Simulation summary

| Crystal | Space group | Case | Functional | Remark | Result |
|---|---|---|---|---|---|
| bare C54-phase TiSi2(001) | - | O atom (bonded to H and C, and to Ti of the surface) of intact adsorbed EtCOOH, at a coverage of 0.64/nm² | r²SCAN on r²SCAN+rVV10 geometries | the thin slab distorts; the surface is metastable, as it has a lower form; a bond of the surface opens | Bader charge of O (ground state) -1.18 e; Bader charge of O (with the core hole, counting its charge) -0.84 e; adsorbate's gain of Bader electrons with the core hole (which overstates the charge transfer) 0.46 |
| a-Al2O3/a-InGaZnO4 stack | - | O atom (bonded to 1 H at 1.00 Å, 1 Sn at 1.97 Å and 1 Zn at 2.03 Å; bonded to the added H and Sn; 0.6 Å into the amorphous InGaZnO4 from the interface) at Sn on Ga's site with added H (charge +2; 0.5 Å into the amorphous InGaZnO4 from the interface) in a stack | r²SCAN ΔSCF on HSE06 geometries | atoms' shifts narrowly missed their lab check; one small model of the interface; includes a wider rearrangement of the stack; atoms move off their sites | core-level O 1s binding-energy shift (relative to the same atom without the defect) 1.34 eV |
| initially bare amorphous HfO2, after adsorbing 7.5 HBr per nm² | - | reaction HBr(g) → HBr(surface, split or whole), 1.20 nm² cell | rev-vdW-DF2//r²SCAN+rVV10 | not checked against measurements; a rebuilt layer, which a real surface needn't reach; one patch of a glass that a learned potential made | mean reaction energy (from zero up to this coverage) -1.17 eV; mean reaction energy (from 5.0 per nm² up to this coverage) -0.69 eV |
| rutile SnO2 | - | In-on-Sn substitution neighboring a Sb-on-Sn substitution (InSn–SbSn), q = 0 | r2SCAN | such values missed their lab check | initial-state O 1s binding-energy shift from the perfect crystal (mean over 2 atoms 1.3 Å from the defect's centre) 0.05 eV; initial-state O 1s binding-energy shift from the perfect crystal (mean over 2 atoms 2.6 Å from the defect's centre, the lower in value of 2 sorts there) -0.37 eV; initial-state O 1s binding-energy shift from the perfect crystal (mean over 2 atoms 2.6 Å from the defect's centre, the higher in value of 2 sorts there) 0.35 eV; initial-state O 1s binding-energy shift from the perfect crystal (mean over 2 atoms 3.4 Å from the defect's centre) 0.50 eV; initial-state O 1s binding-energy shift from the perfect crystal (mean over 2 atoms 3.5 Å from the defect's centre) -0.53 eV; initial-state O 1s binding-energy shift from the perfect crystal (mean over 2 atoms 3.9 Å from the defect's centre) 0.01 eV |
| amorphous In-Ga-Zn-O (In:Ga:Zn = 1:2:1) | - | O atom (bonded to 2 In and 2 Ga; to 1 In and 2 Ga without the defect; 3.54 Å from the defect) at interstitial H (charge -1; as a hydroxyl; nearest metals Ga at 2.3 Å, In at 2.4 Å, Ga at 2.6 Å, Zn at 2.6 Å and In at 2.6 Å) | r2SCAN | not checked against measurements; a learned potential made the glass; metals trap two of the electrons, and in HSE06 such forms are almost never as stable as charge +1; includes a lasting rearrangement of the glass; without the cell's charged background, about 0.2 eV higher per unit of positive charge; with the core hole its sign may differ | initial-state O 1s binding-energy shift (relative to its element's mean in the defect-free film) -0.09 eV; initial-state O 1s binding-energy shift (relative to the same atom without the defect) -0.52 eV |
| product complex of the gas-phase protolysis Ru(EtCp)(dmpd) + N2H4 → Ru(NH2NH)(dmpd) + EtCpH | - | singlet; EtCpH: 1-ethylcyclopentadiene, dmpd: 2,4-dimethylpentadienyl | PBE0-D3(BJ)//ωB97X-D3(BJ) | not checked against measurements | enthalpy at 298 K relative to the separated reactants 81.8 kJ/mol |
| reaction RuH2(PF3)* → RuH(PF3)* + H* on Ru/Si-terminated CsCl-type RuSi(110) | - | - | rev-vdW-DF2 | this method missed its lab check | activation barrier from the adsorbed reactant 0.51 eV |
| aqueous cleavage of the B-O bond of B(OH)2-OSi(OH)3 (a cluster model of borosilicate glass) by water (helped by NH4⁺) | - | associative pathway, 3 additional explicit waters, etchant concentration 1 mol/L | ωB97M-V/SMD//B3LYP-D4 | this method missed its lab check | Gibbs energy barrier at 25 °C (largest rise from the reactants or any minimum reached first) 65.8 kJ/mol; log10 of the Eyring rate per bond in s⁻¹ (25 °C, 1 mol/L of etchant) 1.3; log10 of the second-order Eyring rate constant per bond in L mol⁻¹ s⁻¹ (25 °C, dilute limit) 1.3 |
| the gas-phase dissociative ionization e⁻ + MoO2I2 → MoO2I + I⁺ + 2 e⁻ | - | - | B2GP-PLYP-D3(BJ)//ωB97X-D3(BJ) | not checked against measurements; includes a large, rough spin-orbit shift | thermochemical threshold energy at 0 K 13.47 eV |
| two-layer InSe in parallel orientation (lower layer AbbA, upper layer BccB) | - | under 2 GPa of vertical compressive stress, atomic planes lettered upward, capitals mark anions | rev-vdW-DF2 with spin-orbit coupling | not checked against measurements | valence band maximum relative to the vacuum above (at 0.19 of the way from Γ to K) -5.704 eV; share of the valence band maximum on layer 1 from the bottom 51 %; share of the valence band maximum on layer 2 from the bottom 49 %; conduction band minimum relative to the vacuum above (at Γ) -4.884 eV; share of the conduction band minimum on layer 1 from the bottom 46 %; share of the conduction band minimum on layer 2 from the bottom 54 % |
| α-Al2O3 | R-3c | Ga on Al's site, charge -1, spin 1/2, about C3 symmetry, nucleus: Ga with 6 O at 2.00 to 2.26 Å, part of the defect and with the most spin | PBEsol on HSE06 geometries | this charge is never the stable one; the isotropic part lacks core polarization | isotropic ⁶⁹Ga hyperfine coupling a 7688 MHz; axial ⁶⁹Ga hyperfine coupling b (A∥ = a + 2b) 2.61 MHz |
| rutile TiO2 with 2 Al for Ti and 1 Mo for Ti in 8 formula units | - | lowest arrangement found, stress-free, space group Imm2, the ideal rutile cell's axes a ≤ b | PBEsol | not checked against measurements; undoped rutile TiO2 comes out much too soft; includes local shifts around the defects | mean polar displacement of Ti along a 0.017 Å; mean polar displacement of Ti along b 0.017 Å; mean polar displacement of Ti along c 0.000 Å |
| low-cristobalite SiO2 (101) facet terminated by single silanols at 4.9/nm² | - | C atom (in C16H41N4Nb; bonded to N and 3 C) of reacted Nb(NtBu)(NEt2)3 (turned into C16H41N4Nb (with H2 from the slab, on O)), at a coverage of 0.61/nm² | PBEsol ΔSCF on r²SCAN+rVV10 geometries | its lab check passed, but had no case like this; other products may be lower | core-level C 1s binding energy (from the vacuum level of the adsorbate-free surface, calibrated to one measured line) 291.66 eV |
| 5-layer stack of GaS in AbbA BccB CaaC AbbA BccB stacking | - | atomic planes listed from the bottom, A/B/C for anions and a/b/c for cations | HSE06 on r²SCAN+rVV10 geometries | not checked against measurements | mean electrostatic potential at layer 2's atoms minus layer 1's (from the bottom) 0.2 mV; mean electrostatic potential at layer 3's atoms minus layer 2's (from the bottom) -6.9 mV; mean electrostatic potential at layer 4's atoms minus layer 3's (from the bottom) -7.4 mV; mean electrostatic potential at layer 5's atoms minus layer 4's (from the bottom) -14.0 mV |
| amorphous In-Ga-Zn-O (In:Ga:Zn = 3:1:1) | - | O atom (bonded to 2 In and 2 Zn; 3.57 Å from the defect) at an O vacancy (charge 0; the missing O was bonded to 2 In and 1 Zn; nearest metals In at 1.3 Å, In at 2.2 Å, Zn at 2.8 Å, Ga at 3.2 Å and In at 3.5 Å) | r2SCAN | not checked against measurements; a learned potential made the glass; includes a lasting rearrangement of the glass; with the core hole its sign may differ | initial-state O 1s binding-energy shift (relative to its element's mean in the defect-free film) 0.02 eV; initial-state O 1s binding-energy shift (relative to the same atom without the defect) 0.01 eV |
| the reactant complex of the gas-phase reaction HfCl4 + Si(OOH)(OSiH3)3 → Hf(OOSi(OSiH3)3)Cl3 + HCl | - | singlet; second reactant: a molecular model of a hydroperoxide; surface modeled: silica | ωB97M-V//ωB97X-D3(BJ) | not checked against measurements | enthalpy at 298 K relative to the separated reactants -87.8 kJ/mol |
| gas-phase dissociative electron attachment e⁻ + As(NMe2)2 → As(NMe2)⁻ + NMe2 | - | - | PBE0-D3(BJ)//ωB97X-D3(BJ) | not checked against measurements | thermochemical threshold energy at 0 K 1.47 eV |
| Mo (110), bare | - | reaction C2F3O* → CF3* + CO* at a full inhibitor layer of CF3COOH (bound by CF3COOH → C2OF3* + O* + ½ H2; 3.9 per nm²), surface cell area 1.54 nm² | transition-state theory on r²SCAN+rVV10 | this method missed its lab check on layers' densities and losses; the products may lie far above their lowest places | log10 of the reverse rate constant in s⁻¹ (250 °C) 8.4 |
| extra Sn atom in amorphous SiOₓ with x = 1.5 | - | q = +2, midgap Fermi level, mean over the most stable site in each supercell | r²SCAN+rVV10 on r²SCAN geometries | not checked against measurements; the glass is a bond-switching model | solution energy (against bulk Sn) 4.04 eV; solution energy (against a free Sn atom) 0.65 eV |
| amorphous InGaZnO4 with a surface OH density of 6.9 nm⁻² | - | surface Ga atom (bonded to 3 O, and to F of the adsorbate; 1.2 Å below the adsorbate-free surface's top heavy atom) beside reacted HF (split into F (on Ga) and H (on O)), at a coverage of 0.86/nm² | r²SCAN ΔSCF on r²SCAN+rVV10 geometries | its lab check passed, but had no case like this; one small patch, and a learned potential made the glass; the surface is metastable, as it has a lower form; its calibration, in a metal, may not carry over; other products may be lower | core-level Ga 2p3/2 binding energy (from the vacuum level of the adsorbate-free surface, calibrated to one measured line) 1122.36 eV |
| reaction CoCp(CO)2* → CoCp(CO)* + CO* on Si-terminated CoSi2(111) | - | - | RPBE//rev-vdW-DF2 | - | activation barrier from the adsorbed reactant 1.04 eV; energy of the transition state relative to the gas-phase reactant 1.09 eV |
| reactant complex (RC) for the insertion reaction SiH3N(CH3)2 + SiCl2 → CH3N(CH3)SiH2SiHCl2 in the gas phase | - | spin singlet | r²SCAN-D4//ωB97X-D3(BJ) | not checked against measurements | enthalpy at 298 K relative to the separated reactants -90.6 kJ/mol |
| Ga in place of one Ru atom in the top plane of the Ru(10-10) surface | - | - | RPBE on rescaled rev-vdW-DF2 geometries | the same calculation in rev-vdW-DF2 missed its lab check on pure metals | substitution energy (Ga taken from gaseous GaH3 minus 3/2 H2, Ru returned to solid Ru) -2.73 eV; segregation energy (from the like site 4.6 Å deep, negative if this site is favored) -1.57 eV |
| nitrogen incorporated in place of oxygen in an amorphous Ga-Zn-O network (Ga-to-Zn ratio of 1 to 2) | - | where the host O had bonds of 1.82 Å to Ga and 1.92 and 1.99 Å to Zn, Fermi level at the bottom of the conduction band, with respect to 1/2 N2 and 1/2 O2 | HSE06 (relaxed in HSE06) | a learned potential made the glass; not checked against measurements, and a related check on crystals missed; one site in one model | formation energy (charge +1) 6.32 eV; formation energy (charge 0) 4.45 eV; formation energy (charge -1) 3.61 eV |